First-principles data

Crystal  Symmetry  System  Functional  Bulk modulus B_0 [GPa]
AgPN2  I-42d  -  r²SCAN+rVV10  204
cubic Pd₃Ga  Pm3̄m  -  DFT-PBE  159
Re2Be3B  P63/mmc  -  DFT-r2SCAN  284
LaZrSn  I4/mmm  -  DFT-r2SCAN  66
orthorhombic CrRu  Cmcm  -  DFT-r2SCAN  193
hexagonal LuBeGe  P6₃/mmc  -  DFT-r2SCAN  100
pyrite-type zinc diselenide  Pa3̄  -  DFT-r2SCAN  67
hexagonal BaAgBi  P6̄m2  -  DFT-r2SCAN  38
trigonal Rb₂Au₃As₂  P3̄m1  -  r²SCAN+rVV10  21
hexagonal Ti₆PdSb₂  P6̄2m  -  DFT-r2SCAN  130
monoclinic NaScSi₂O₆  C2/c  -  DFT-r2SCAN  112
orthorhombic Li₂SiS₃  Cmc2₁  -  r²SCAN+rVV10  41
RbKTlGa2  I4/mmm  -  DFT-r2SCAN  21
rhombohedral zinc thioindate  -  -  r²SCAN+rVV10  52
monoclinic chromic arsenate (CrAsO₄)  P2₁/c  -  DFT-PBE  196
rhombohedral Ag₃SbTe₃  R3̄  -  r²SCAN+rVV10  40
tetragonal BaCo₂Ru₂B₄  P4̄  -  DFT-PBE  182
cubic PaSi₃  Pm3̄m  -  DFT-r2SCAN  124
tetragonal Cu₃B₄S₈  P4̄  -  DFT-PBE  97
rhombohedral Eu₄Be₃Ge₃F₂  R3m  -  DFT-r2SCAN  66
rhombohedral nickel cyanamide (NiCN₂)  R3̄m  -  r²SCAN+rVV10  141
TiV2MoC4  P3m1  -  DFT-r2SCAN  316
monoclinic CrCoSiP  P2₁  nonmagnetic calculation  DFT-r2SCAN  192
tetragonal Ca₂EuSiO₅  P4mm  -  DFT-r2SCAN  147
tetragonal Chinese purple (BaCuSi₂O₆)  I4/mmm  -  r²SCAN+rVV10  90
monoclinic Li₂Be₃GeN₄  C2/m  -  DFT-r2SCAN  122
tetragonal Li₂BeO₂  I4̄2d  -  DFT-r2SCAN  109
tetragonal Sc₂ZnSi₂  P4/mbm  -  DFT-r2SCAN  102
tetragonal Au₃Zn  P4/mbm  -  DFT-r2SCAN  136
cubic Os₂CrGe  Fm3̄m  -  DFT-r2SCAN  289
cubic Sc₃ZnN  Pm3̄m  -  DFT-r2SCAN  114
perovskite erbium orthochromite  -  -  DFT-PBE  194